Calculated properties

According to DFT (PBEsol), CoPt2Ni3 (Cm, #8) has a lattice constant a of 11.06 Å, a lattice constant b of 2.635 Å, a lattice constant c of 5.142 Å, a density of 14.20 g/cm³, a mean distance to the nearest neighbour of 2.520 Å and a β of the conventional cell of 102.7 °.
At the DFT (PBEsol) level, KLaIrO4 (I4mm) (-0.75% biaxial strain in the (110) plane) shows a lattice constant a of 3.905 Å, a lattice constant c of 12.42 Å, a density of 7.616 g/cm³, a mean distance to the nearest neighbour of 2.097 Å, a shortest distance from Ir to its first shell of neighbours of 1.972 Å and a longest distance from Ir to its first shell of neighbours of 2.047 Å.
According to DFT (PBE), Ga5AlN6 (R3, #146) has a lattice constant a of 5.547 Å, a lattice constant c of 15.63 Å, a density of 5.497 g/cm³, a mean distance to the nearest neighbour of 1.940 Å, a shortest distance from Al to its first shell of neighbours of 1.907 Å and a longest distance from Al to its first shell of neighbours of 1.918 Å.
At the DFT (PBE) level, Co2RuPtSi8 (Pmm2, #25) shows a lattice constant a of 3.835 Å, a lattice constant b of 5.678 Å, a lattice constant c of 7.852 Å, a density of 6.203 g/cm³ and a mean distance to the nearest neighbour of 2.344 Å.
According to DFT (PBE), BeZnSeTe (P3m1, #156) has a lattice constant a of 4.022 Å, a lattice constant c of 6.615 Å, a density of 5.035 g/cm³, a mean distance to the nearest neighbour of 2.359 Å, a shortest distance from Be to its first shell of neighbours of 2.243 Å and a longest distance from Be to its first shell of neighbours of 2.467 Å.
According to DFT (PBE), IrPt3Ge2Si2 (Pm, #6) has a lattice constant a of 5.610 Å, a lattice constant b of 3.670 Å, a lattice constant c of 6.160 Å, a density of 12.82 g/cm³, a mean distance to the nearest neighbour of 2.447 Å and a β of the conventional cell of 90.18 °.
According to rVV10, ScGe2GaTe5 (P3m1, #156) (-1% biaxial strain in the (0001) plane) has a lattice constant a of 4.135 Å, a lattice constant c of 17.82 Å, a density of 5.652 g/cm³, a mean distance to the nearest neighbour of 2.856 Å, a shortest distance from Sc to its first shell of neighbours of 2.913 Å and a longest distance from Sc to its first shell of neighbours of 2.972 Å.
According to PBE+D3(BJ), 1T-SnSe2 (P-3m1) has a lattice constant a of 3.835 Å, a lattice constant c of 5.995 Å, a density of 6.016 g/cm³, a mean distance to the nearest neighbour of 2.727 Å, a shortest distance from Sn to its first shell of neighbours of 2.727 Å and a longest distance from Sn to its first shell of neighbours of 2.727 Å. When it is measured, a = 3.81, c = 6.14 Å (single crystal) and the density is 6.01 g/cm³ (trigonal).